- Re2BeAlSi2 [P4mm]: DFT-r2SCAN (remark: the magnetic order is undecided) magnetization M 0.08 μ_B/atom